First-principles data

Crystal; Symmetry; Case; Theory; Remark; Result
alpha-quartz SiO2; P3221; interstitial N atom (N_i), charge 0, spin 1/2, about C1 symmetry, nucleus: O with 1 N at 1.31 Å, part of the defect and with the most spin; r²SCAN on HSE06 geometries; -; "¹⁷O NQCC 15.1 MHz; site spin magnetisation (Voronoi-cell integration) 0.559 electrons"
ordered Hf0.5Zr0.5O2; Pc; N-on-O substitution (N_O), polar orthorhombic phase, Hf and Zr in alternate (001) planes, charge +2, spin 1/2, on the O site with 2 Hf and 1 Zr at a mean 2.11 Å, about C1 symmetry, nucleus: O with 2 Zr at 2.05 to 2.16 Å and 1 Hf at 2.10 Å, 2.57 Å from the atom with the most spin; r²SCAN on HSE06 geometries; -; "¹⁷O NQCC 1.58 MHz; site spin magnetisation (Voronoi-cell integration) 0.037 electrons"
InGaZnO4; P2/m; vacancy-Sn pair (V_Zn–Sn_Ga), Ga and Zn ordered in rows, charge 0, spin 1/2, about C1 symmetry, nucleus: O with 1 Zn at 2.01 Å and 3 In at 2.14 to 2.18 Å, 2.72 Å from the atom with the most spin; HSE06 hybrid DFT; "this charge is never the stable one; the sign means little, as η is near 1"; "¹⁷O NQCC 1.13 MHz; EFG asymmetry (Vxx − Vyy)/Vzz 0.92"
alpha-Al2O3; -; O-O pair (O_i–O_i), charge +2, spin 1, about C1 symmetry, nucleus: O with 4 Al at 1.84 to 2.03 Å, 5.64 Å from the atom with the most spin; r²SCAN on HSE06 geometries; -; "¹⁷O NQCC 1.93 MHz; site spin magnetisation (Voronoi-cell integration) 0.083 electrons"
monoclinic HfO2; P21/c; interstitial Au, charge +2, spin 1/2, about Ci symmetry, nucleus: O with 1 Au at 2.10 Å and 3 Hf at 2.18 to 2.21 Å, 2.1 Å from the atom with the most spin, mean of 2 alike; r²SCAN on HSE06 geometries; this charge is never the stable one; "¹⁷O NQCC -5.14 MHz; site spin magnetisation (Voronoi-cell integration) 0.140 electrons"
cubic Y2O3; Ia-3; vacancy of Y, charge +1, spin 1, on the Y site with 6 O at a mean 2.28 Å, about C1 symmetry, nucleus: O with 1 O at 1.32 Å and 2 Y at 2.58 to 2.62 Å, 3.84 Å from the atom with the most spin, mean of 2 alike; DD-PBE0 on HSE06 geometries; "the state is in doubt; the sign means little, as η is near 1"; ¹⁷O NQCC 15.0 MHz
Si2N2O; Cmc21; vacancy-F pair (V_N–F_O), charge +1, spin 1/2, about C1 symmetry, nucleus: O with 2 Si at 1.60 to 1.64 Å, 3.82 Å from the atom with the most spin; r²SCAN on HSE06 geometries; this charge is never the stable one; "¹⁷O NQCC -4.88 MHz; site spin magnetisation (Voronoi-cell integration) 0.039 electrons"
anatase (TiO2); -; Fe-on-Ti substitution (Fe_Ti), charge +2, spin 2, about Cs symmetry, nucleus: O with 1 Fe at 1.84 Å and 2 Ti at 1.98 Å, 1.84 Å from the atom with the most spin; r²SCAN on HSE06 geometries; a lower, rearranged state exists; "¹⁷O NQCC -4.30 MHz; site spin magnetisation (Voronoi-cell integration) 0.061 electrons"
monoclinic ZrO2; -; N-on-O substitution (N_O), charge 0, spin 1/2, on the O site with 3 Zr at a mean 2.09 Å, about C1 symmetry, nucleus: O with 3 Zr at 2.05 to 2.15 Å, 2.83 Å from the atom with the most spin; HSE06 hybrid DFT; "this charge is never the stable one; the sign means little, as η is near 1"; "¹⁷O NQCC -0.51 MHz; EFG asymmetry (Vxx − Vyy)/Vzz 0.96"
diamond-cubic Ge; Fd-3m; O-vacancy pair (O_i–V_Ge), at the measured lattice, charge -1, spin 1/2, about Cs symmetry, nucleus: O with 2 Ge at 1.84 Å, part of the defect, 2.89 Å from the atom with the most spin; r²SCAN on HSE06 geometries; "probably depends on the cell's size; sensitive to the k-mesh"; "¹⁷O NQCC -8.93 MHz; site spin magnetisation (Voronoi-cell integration) 0.032 electrons"
rutile SnO2; P42/mnm; C on O's site, charge -1, spin 1/2, about C2v symmetry, nucleus: O with 3 Sn at 2.07 Å, 3.42 Å from the atom with the most spin, mean of 2 alike; r²SCAN on HSE06 geometries; -; "¹⁷O NQCC 6.30 MHz; site spin magnetisation (Voronoi-cell integration) 0.009 electrons"
bixbyite In2O3; Ia-3; Sc-on-In substitution (Sc_In), charge +1, spin 1/2, on the In site with 6 O at a mean 2.19 Å, about C1 symmetry, nucleus: O with 3 In at 2.10 to 2.28 Å and 1 Sc at 2.17 Å, 2.67 Å from the atom with the most spin; r²SCAN on HSE06 geometries; -; "¹⁷O NQCC -3.63 MHz; site spin magnetisation (Voronoi-cell integration) 0.129 electrons"
monoclinic Ga2O3; -; Ga-site vacancy (V_Ga), charge -2, spin 1/2, on the Ga site with 4 O at a mean 1.84 Å, about Cs symmetry, nucleus: O with 2 Ga at 1.98 Å, with the most spin; r²SCAN on HSE06 geometries; the state is in doubt; "¹⁷O NQCC -13.9 MHz; site spin magnetisation (Voronoi-cell integration) 0.890 electrons"
wurtzite ZnO; P63mc; Au-on-Zn substitution (Au_Zn), charge 0, spin 1/2, about Cs symmetry, nucleus: O with 3 Zn at 1.92 Å, 2.53 Å from the atom with the most spin; r²SCAN on HSE06 geometries; -; "¹⁷O NQCC 1.74 MHz; site spin magnetisation (Voronoi-cell integration) 0.026 electrons"